First-principles data

At the HSE06 on r2SCAN geometries level, an H atom (of a hydroxyl; nearest O at 0.970 and 2.32 Å; its O has Ga at 1.90 Å (which has 4 O), Ga at 2.15 Å (5 O)) at interstitial H (charge +1; as a hydroxyl; nearest metals Ga at 2.4 Å, Ga at 2.6 Å, Ga at 2.6 Å, Ga at 3.1 Å and Ga at 3.4 Å) in non-crystalline Ga2O3 (remark: such values missed their lab check, which had only other elements; a learned potential made the glass; includes a lasting rearrangement of the glass) shows a ²H quadrupole coupling constant C_Q of 0.288 MHz and an asymmetry parameter η of the electric field gradient tensor of 0.07.
At the LAK level, YAg2In (space group Fm-3m) (r2SCAN-optimized geometry) shows a ρ₀ × λ, isotropic constant electron mean free path of 18.1 ×10⁻¹⁶ Ω m².
According to LAK on r2SCAN geometries, an In atom (with a share of the trapped electrons; neighbours O at 2.12, 2.15, 2.26 and 2.29 Å; nearest metal Zn at 2.99 Å; 2.86 Å from the defect) at interstitial H (charge -1; as a hydroxyl; nearest metals Zn at 2.6 Å, Zn at 2.7 Å, In at 2.7 Å, In at 2.9 Å and Zn at 3.4 Å) in non-crystalline InGaZnO4 (remark: such values missed their lab check, which had only other elements; a learned potential made the glass; it may ionize in a larger cell; metals trap two of the electrons, and in HSE06 such forms are almost never as stable as charge +1) has a C_Q (e²qQ/h) of ¹¹⁵In of 196 MHz and an asymmetry parameter η of the electric field gradient tensor of 0.58.
At the harmonic transition-state theory on RPBE//rev-vdW-DF2 level, SiI3OC(CH3)(CHC(CH3)(O))_ad → acac_ad + SiI3_ad on RuSi(110) (CsCl prototype, Ru/Si termination) (acac: acetylacetonate) (remark: it probably has a faster way to split; only an estimate, as no saddle converged) shows a log10 k_b (s⁻¹ per site, unit coverages) at 300 °C of -6.7 and a log10 of the probability of reaction per surface impingement from the gas at 300 °C of -21.7.
According to PBEsol, monoclinic HfO2 with a (112) twin boundary (remark: not checked against measurements; a lower structure may exist) has a work of separation, W_sep of 2.07 J/m^2.
At the r²SCAN level, an O atom (bonded to 1 In and 2 Ga; 2.81 Å from the defect) at interstitial H (charge -1; as H on metal; nearest metals Ga at 1.6 Å, In at 2.5 Å, Ga at 3.0 Å, Ga at 3.2 Å and Ga at 3.5 Å) in In-Ga-O in the amorphous phase (In:Ga at. ratio 1:5) (remark: such values missed their lab check; a learned potential made the glass; usually not the lowest form at this charge) shows a ¹⁷O NMR quadrupolar coupling parameter C_Q of 6.11 MHz and an asymmetry parameter η of the electric field gradient tensor of 0.55.
At the HISS level, interstitial H in amorphous In-Ga-Zn oxide (In:Ga:Zn = 2:1:1) (171-atom sample no. 6, Fermi level at the conduction band minimum, against ½H2) (remark: a learned potential made the glass; the activation energy is too high, to judge by measurements) shows a formation energy of the most stable site plus percolation barrier for migration, charge +1 of 0.50 eV.
At the r2SCAN+rVV10 level, one NH3 molecule in OSG network (SiCOH) of composition Si32C16O48H32 whose bridging units are 25% CH2 (saddle point at one simulation cell's bottleneck, Si8C3O5 ring, centered 2.3 Å from the closest atom of the pristine glass, closest contact H···H = 1.88 Å) (remark: the glass is a bond-switching model) shows a highest harmonic eigenfrequency of the guest with the glass immobilised of 3650 cm⁻¹, a harmonic vibrational frequency of the guest's 2nd highest mode with the glass atoms frozen of 3590 cm⁻¹, a 3rd highest harmonic vibrational wavenumber of the guest in the rigid glass of 3470 cm⁻¹, a 4th highest harmonic normal-mode frequency of the gas species with the glass network fixed of 1650 cm⁻¹, a 5th highest harmonic normal-mode frequency of the gas species with the glass network fixed of 1620 cm⁻¹ and a 6th highest harmonic normal-mode frequency of the gas species with the glass network fixed of 1010 cm⁻¹.
At the transition-state theory on ωB97M-V//r2SCAN+rVV10 level, the reaction O-MoCl2(OH)2* + H2O → O-MoCl(OH)3* + HCl (co-reactant's ligand exchange; following O-H* + MoCl5 → O-MoCl4* + HCl and then O-MoCl4* + H2O → O-MoCl3(OH)* + HCl and then O-MoCl3(OH)* + H2O → O-MoCl2(OH)2* + HCl; the grafted Mo is bonded to one O of the surface) on α-cristobalite SiO2(101) with 4.9 single silanols per nm² (1.63 nm² cell) (remark: r2SCAN+rVV10 missed its lab check on barriers; a lower path may exist; other bonds change too; the products lie above the transition state) shows a base-10 logarithm of the per-site rate (s⁻¹, per free site) of barrier crossing from the gas at 1 Torr and 100 °C of 0.8, a base-10 logarithm of the per-site rate (s⁻¹, per free site) of barrier crossing from the gas at 1 Torr and 200 °C of 0.9, a base-10 logarithm of the per-site rate (s⁻¹, per free site) of barrier crossing from the gas at 1 Torr and 300 °C of 0.9, a base-10 logarithm of the per-site rate (s⁻¹, per free site) of barrier crossing from the gas at 1 Torr and 400 °C of 1.0, a log₁₀ of the first-order rate constant for reaction from the adsorbed state, in s⁻¹, at 100 °C of 2.1 and a log₁₀ of the first-order rate constant for reaction from the adsorbed state, in s⁻¹, at 200 °C of 4.3.
According to harmonic transition-state theory on r2SCAN+rVV10//rev-vdW-DF2, Cl–H bond scission of HCl* to Cl* + H* over the Co/Si termination of CoSi(100) (remark: the same calculation in rev-vdW-DF2 missed its lab check on barriers; the slab's lower magnetic state isn't used) has a base-10 logarithm of the forward reaction rate constant in s⁻¹ at 200 °C of 12.7, a base-10 logarithm of the forward reaction rate constant in s⁻¹ at 300 °C of 12.7, a base-10 logarithm of the forward reaction rate constant in s⁻¹ at 400 °C of 12.7, a log10 k_b (s⁻¹ per site, unit coverages) at 300 °C of 4.8 and a log10 of the probability of reaction per surface impingement from the gas at 300 °C of 0.0.
At the HSE06 on r2SCAN geometries level, P63mc ZnO containing 2.6×10²¹ cm⁻³ of Sc_Zn substitutional defects (6.25% of Zn sites) (periodic neutral impurities, r2SCAN lattice of the undoped host, spin-orbit coupling neglected) (remark: not checked against measurements) shows a number of conduction electrons per impurity atom of 1 and a calculated host bandgap before doping of 2.514 eV.
At the PBEsol level, the band of the symmetric C-H stretch of CH3 bonded to N (mixed with the C-H stretch of CH2 bonded to C and N; 3 modes per cell) at the reacting site after the step O-H* + Hf(NEtMe)4 → O-Hf(NEtMe)3* + HNEtMe on (OH + H)/Ge(100)-(2×1) with one pair on every dimer and all pairs oriented alike along the row (slab model with a cell area of 1.3 nm²) (remark: not checked against measurements; the product may have lower forms; rough, from few k-points) shows a sum of the two in-plane components of the infrared intensity per cell of 320 km/mol.